Computed values

[MoO2(C2O4)(H2O)2](aq), distorted octahedral, singlet, ligand bound by 2 carboxyl O; ligand, in any protonation state: oxalate by ωB97M-V/SMD//B3LYP-D4 with no outer waters → lowest Mo–O(carboxyl) Wiberg bond index 0.37, greatest Wiberg BO of any Mo–O(carboxy) bond 0.57, smallest Mo–O(oxo) WBI 1.81, highest Mo–oxo Wiberg bond order 1.85, Mo–O_w Wiberg bond index (min) 0.21, max. WBI(Mo–OH2) 0.35
[MoO2(C2HO4)2(H2O)2](aq), distorted octahedral, singlet, ligand bound by 2 carboxyl O, protonated at carboxyl O ×2; ligand, in any protonation state: oxalate by ωB97M-V/SMD//B3LYP-D4 with no outer waters → lowest Mo–O(carboxyl) Wiberg bond index 0.49, greatest Wiberg BO of any Mo–O(carboxy) bond 0.53, smallest Mo–O(oxo) WBI 1.84, highest Mo–oxo Wiberg bond order 1.86, Mo–O_w Wiberg bond index (min) 0.19, max. WBI(Mo–OH2) 0.24